{"compound": "non-crystalline InGaZnO₄", "system": "O atom (neighbours Ga at 1.88 Å (which has 4 O), Zn at 1.99 Å (4 O), Zn at 2.11 Å (4 O), In at 2.26 Å (5 O); 1.75 Å from the defect) at an O vacancy (charge +2; the missing O was bonded to 1 In and 2 Zn; nearest metals In at 2.2 Å, Zn at 2.4 Å, Zn at 2.5 Å, Ga at 2.7 Å and Ga at 2.8 Å)", "method": "r2SCAN with half a core hole", "remark": "such values missed their lab check; a learned potential made the glass", "shift of the onset of the O K-edge absorption (relative to the same atom without the defect) [eV]": -0.17, "shift of the centroid of the O K-edge absorption (relative to the same atom without the defect) [eV]": 0.05}